DFT results

zinc-blende aluminium phosphide (space group F-43m, no. 216), cobalt in an interstitial position by HSE06 (remark: a lower state may be missing; this method missed its lab check) => lowest value of q among the stable charge states 0.00 e
cubic yttrium(III) oxide (space group Ia-3, no. 206), substitutional zirconium impurity at the yttrium site, on the 8a site with 6 O neighbours at a mean 2.28 Å by DD-RSH-CAM (remark: a lower state may be missing; the carriers may be the host's own; a charge may not be stable; a further charge may be stable; this method missed its lab check) => lowest value of q among the stable charge states -1 e
HfO2 (space group Pca21), La on Hf's site by DD-RSH-CAM (remark: this method missed its lab check) => lowest value of q among the stable charge states -1 e
wurtzite gallium(III) nitride (space group P63mc, no. 186), carbon in an interstitial position by r²SCAN with HSE06 band edges (remark: a lower state may be missing) => lowest value of q among the stable charge states -1 e